DFT results

crystal; symmetry; case; functional; nearest-neighbour distance dNN of Er (neighbour: S), charge +1 [Å]; magnitude of the Er displacement from its lattice site for defect charge +1 [Å]
Ge4Se3S; P-1; Er on Ge's site, an ordered alloy, on the 2i site with 1 S + 2 Se neighbours at a mean 2.53 Å; hybrid DFT (HSE06); 2.73; 0.45